Simulation summary

[r2SCAN+rVV10] clean (0001) surface of ruthenium, reaction HfCp(NMe2)3 → Hf(C5H5)(NMe2)2* + NMe2* (HfCp(NMe2)3 = (cyclopentadienyl)tris(dimethylamido)hafnium) at a full inhibitor layer of 1,2,4-triazole (bound by triazole → C2H3N3*; 3.8 per nm²), less one molecule per cell,, 1.57 nm² supercell (remark: not checked against measurements): reaction energy with the products still adsorbed, referenced to the separated reactants = -1.22 eV
[RPBE//rev-vdW-DF2] reaction MoCp2* + H* → Mo(Cp)* + CpH* on Mo(110) (remark: this method puts whole depositions too far uphill): ΔE_rxn (species adsorbed separately) = 0.78 eV
[optB88-vdW//r2SCAN+rVV10] methylated a-SiO2 (SiOCH model) with 2.8 Si-CH3 and 1.4 OH per nm², reaction [CHO2]* + Ru(tmm)(CO)3 → [CHO2]Ru(tmm)(CO)2* + CO (Ru(tmm)(CO)3 = tricarbonyl(trimethylenemethane)ruthenium) at a full inhibitor layer of HCOOH (bound by HCOOH + OH* → CHO2* + H2O; 1.4 per nm²), less one molecule per cell,, 1.45 nm² supercell (remark: not checked against measurements; one patch of a glass that a learned potential made; the slab may have a lower form): reaction energy with the products still adsorbed, referenced to the separated reactants = 0.62 eV, ΔE_rxn (separated reactants → separated products) = 0.91 eV